Simulation summary

GaIn2N3 (P-3m1), using the AlIn2N3 cell parameters | PET-OMAD-S (machine-learned potential) | elastic modulus C44: 111.6 GPa | isotropic Poisson ratio (VRH): 0.276 | polycrystalline longitudinal sound velocity: 6.509 km s⁻¹ | speed of sound (shear waves, polycrystal): 3.624 km s⁻¹ | Θ_D (elastic): 538.2 K
LuLaTe6 (Amm2), +2.4% strain along [100], no Poisson relaxation | PBE+D3(BJ) | nearest-neighbor distance averaged over all atoms: 3.128 Å | shortest Lu–neighbor distance in the first coordination shell: 3.114 Å | maximum first-shell bond length around lutetium: 3.285 Å
SnGeAs2 (I-42d) | GGA-PBEsol | cell volume per atom: 24 Å³ per atom
InB2AsBi2 (Cm) | GGA-PBE | cell volume per atom: 23 Å³ per atom
Zn2Ga2O5 (P63/mmc) | SevenNet-l3i5 (machine-learned potential) | shear modulus (VRH average): 45.82 GPa | E_VRH: 125.5 GPa | elastic modulus C11: 222.4 GPa | elastic modulus C12: 157.2 GPa | elastic modulus C13: 102.1 GPa | elastic modulus C33: 281.0 GPa
CuAu-ordered GaAlAs2 (P-4m2), +1% uniaxial strain along [001] | LDA (remark: doubtful) | orientationally averaged electronic relative permittivity ε_r,∞: 11.53
CoNi3Ge2Si2 (P4mm), -1.6% uniaxial strain along [001] | SevenNet-0 (machine-learned potential) | ΔE vs. the undeformed cell: 2.909 meV/atom | stress along the uniaxial loading direction (positive for tension): -4.838 GPa
α-NaAlO2, (0001) in-plane biaxial strain of +1.2% | GGA-PBE | cell volume per atom: 10 Å³ per atom
K2SrNiN6O12 (Fm-3), 4.5 GPa | r²SCAN | maximum site-projected spin moment: 1.446 μ_B
Nb3VC2 (P3m1), +3.6% shear strain between [0001] and [11-20] | PET-OMat-S (machine-learned potential) (remark: without LO-TO splitting) | highest-frequency Γ mode without LO–TO splitting: 632 1/cm
hcp Pb | GGA-PBE (remark: without LO-TO splitting) | highest-frequency Γ mode without LO–TO splitting: 64 1/cm
IrCo2 (C2/m) | GGA-PBE | net magnetic moment μ: 1.2 μ_B/atom